Crystal; Space group; Case; Functional; Remark; Result
tetragonal ScMn2Al5; I4/mmm; -; r²SCAN; -; formation energy -0.4 eV atom⁻¹
monoclinic Bi5Fe2O12; C2/m; -; r2SCAN+U; with spin-orbit coupling; formation energy ΔE_cp relative to the most competing phases 63 meV atom⁻¹
Ba2YF7; C2/c; (10-1) surface; r²SCAN; -; specific surface energy 0.5 J/m²
langasite-type La3Ga5ZrO14; -; -; r²SCAN; -; "maximum electromechanical coupling coefficient k_t² 0.2 %; maximum longitudinal piezoelectric strain coefficient 2.4 pC/N; highest longitudinal piezoelectric stress constant 0.22 C/m²; max. clamped-film piezoelectric constant e31,f 0.44 C/m²; highest longitudinal piezoelectric g constant 13.8 mV m/N; maximum energy harvesting figure of merit e31,f²/ε 1.1 GPa"
Ca6MnO8; Fm-3m; -; r²SCAN; -; "shear modulus G 77 GPa; Young modulus 189 GPa"
γ-Ag2WO4; Fd-3m; -; r²SCAN; -; V/N 15 A^3/atom
LaAgOS; P4/nmm; element: Ag; r2SCAN, harmonic; -; "min. optical phonon freq. at Γ (DFT-r2SCAN, neg. if imag.) 35 cm^-1; frequency of the top phonon branch at Γ at the r2SCAN level, ignoring LO-TO splitting 461 cm^-1; ω_min at cell-doubling q-points (r2SCAN, negative if imaginary) 12 cm^-1; phonon ω_min (r2SCAN, negative if imaginary, else 0) 0 cm^-1; highest lattice vibrational frequency from the r2SCAN meta-GGA 539 cm^-1; r²SCAN mean phonon frequency 193 cm^-1"
hexagonal BaPtBi; P-6m2; -; r²SCAN; -; formation energy -0.9 eV atom⁻¹